{"compound": "diamond cubic silicon", "space_group": "#227", "system": "Fᵢ–In_{Si} complex, charge 0, C1 but nearly Cs symmetry", "method": "HSE06 at r²SCAN's lattice", "d(F–Si) at the defect (64-atom host supercell, 1 k-point) [Å]": 1.648}
{"compound": "4H-silicon carbide", "system": "V_{C}–F_{C} complex, 4H polytype, charge -1, C1 symmetry", "method": "RPBE at r²SCAN's lattice", "F–Si bond length at the defect [Å]": 1.639}
{"compound": "bare amorphous InGaZnO4", "system": "F atom (bonded to Si) of intact adsorbed SiF4, coverage 0.86 per nm²", "method": "r²SCAN+rVV10", "remark": "one small patch, and a learned potential made the glass", "F–Si bond length [Å]": 1.60, "perpendicular height above the outermost heavy atom of the adsorbate-free substrate [Å]": 1.6}
{"compound": "sinoite (disilicon dinitride oxide)", "system": "point defect F_{O}, charge -1, C1 symmetry", "method": "PBEsol at r²SCAN's lattice", "F–Si bond length at the defect [Å]": 1.786}
{"compound": "bare CoSi2(111), ending in a Si-Co-Si trilayer", "system": "F atom (bonded to Si of the surface) of reacted BF3 (split into BF2 (on Co) and F (on Si)), coverage 0.91 per nm²", "method": "r²SCAN+rVV10", "remark": "other products may be lower", "F(adsorbate)-Si(surface) bond distance [Å]": 1.61, "perpendicular height above the outermost heavy atom of the adsorbate-free substrate [Å]": 1.6}
{"compound": "α-cristobalite SiO2(101) with 2.4 OSiMe3 and 2.4 OH per nm²", "system": "F atom (bonded to Si of the surface) of reacted XeF2 (split into Xe (with no bond to the surface), F (on Si) and CH3F (with CH3 from the slab, with no bond to the surface)), coverage 0.61 per nm²", "method": "r²SCAN+rVV10", "remark": "one of several forms of this termination; other products may be lower", "F(adsorbate)-Si(surface) bond distance [Å]": 1.60, "perpendicular height above the outermost heavy atom of the adsorbate-free substrate [Å]": -0.2}
{"compound": "bare RuAl(110)", "system": "F atom (bonded to Si; one of 2 alike) of intact adsorbed SiF2, coverage 1.00 per nm²", "method": "r²SCAN+rVV10", "F–Si bond length [Å]": 1.61, "perpendicular height above the outermost heavy atom of the adsorbate-free substrate [Å]": 2.9}
{"compound": "bare C54-phase TiSi₂(001)", "system": "F atom (bonded to Si, and to Ti of the surface; one of 2 alike) of intact adsorbed SiF4, coverage 0.64 per nm²", "method": "r²SCAN+rVV10", "remark": "the thin slab distorts; the surface is metastable, as it has a lower form; a bond of the surface opens", "F–Si bond length [Å]": 1.82, "F(adsorbate)-Ti(surface) bond distance [Å]": 2.02, "perpendicular height above the outermost heavy atom of the adsorbate-free substrate [Å]": 1.9}
{"compound": "hafnon (hafnium silicate)", "system": "point defect F_{O}, charge +1, Cs symmetry", "method": "RPBE at r²SCAN's lattice", "F–Si bond length at the defect [Å]": 1.685}